Calculated properties

Cd$_5$S$_3$Se$_3$Zn in Pm, monoclinic by r²SCAN (remark: doubtful: it includes the strain energy of another functional's geometry) -> heat of formation -0.8 eV/atom